Task: estimate the GGA-PBEsol result for Cu_Ni (site 3 of 4) in rhombohedral Ni₇Pd in #166 (3.57% Cu).
Answer: lattice parameter a 2.515 Å, c-axis lattice parameter 48.48 Å, mean dopant–neighbour distance over the 12 closest atoms 2.486 Å and ΔV/V (per-atom volumes) 0.246 %

Task: estimate the GGA-PBEsol result for Ir_Pt in L10 PtCo (6.25% Ir).
Answer: lattice parameter a 2.656 Å, c-axis lattice parameter 3.664 Å, mean dopant–neighbour distance over the 12 closest atoms 2.618 Å and ΔV/V (per-atom volumes) -0.155 %